DFT results

formula; system; functional; remark; harmonic frequency [cm⁻¹]
hydroxylated α-cristobalite SiO2(101) (single silanols, 4.9 OH/nm²); "band of the Al-O stretch of O bonded to Al and Hf (mixed with the Hf-O stretch of OH bonded to Hf; one mode per cell) at the reacting site after the step Hf-O-H* + AlMe3 → Hf-O-AlMe2* + CH4 (earlier: HfCl4 binds at O-H and loses Cl as HCl, then H2O replaces the grafted group's Cl with OH, releasing HCl (three times)), cell area 1.6 nm²"; r2SCAN+rVV10; "such values missed their lab check in r2SCAN+rVV10; the product may have lower forms; less sure, as it couples to atoms that were held"; 648